r2SCAN run on Nb₅Ga₃ (I4/mcm, No. 140) (remark: the crystal is unstable) finished: energy given off on taking up H2 = 1.57 eV per molecule
r2SCAN run on Zr₆ZnSn (P6̄m2, No. 187) (remark: the crystal is unstable) finished: energy given off on taking up H2 = 2.14 eV per molecule
r2SCAN run on Y₂GaSn (P2₁/m, No. 11) (remark: the crystal is unstable) finished: energy given off on taking up H2 = 1.78 eV per molecule
r2SCAN run on Y₄Cd₃In (R3̄m, No. 166) finished: energy given off on taking up H2 = 2.10 eV per molecule, mass that the first step takes up as H2 = 0.25 %
r2SCAN run on Nb₃Ga₂ (P4/mbm, No. 127) finished: energy given off on taking up H2 = 0.25 eV per molecule, mass that the first step takes up as H2 = 0.96 %
r2SCAN run on A15 Nb₃Sn finished: energy given off on taking up H2 = 1.14 eV per molecule, mass that the first step takes up as H2 = 0.25 %
r2SCAN run on ScZr₉Al₂ (P4/mmm, No. 123) (remark: the crystal is unstable) finished: energy given off on taking up H2 = 3.00 eV per molecule
r2SCAN run on Zr₂MoIn (P4/mmm, No. 123) (remark: the crystal is unstable) finished: energy given off on taking up H2 = 1.90 eV per molecule
r2SCAN run on Sc₅As₄Te (P6₃/mmc, No. 194) (remark: the crystal is unstable) finished: energy given off on taking up H2 = 0.33 eV per molecule